DFT results

orthorhombic GeSe, Ba_Ge; HSE06; d_min(Ba–Se), q = 0 3.11 Å; Ba off-site displacement, q = 0 0.57 Å